With r2SCAN, we obtain for Cs2NaVO4 (P21/m) (temperature: 300, phases: crystal) an AIMD crystal volume at 300 K of 19.85 A^3/atom.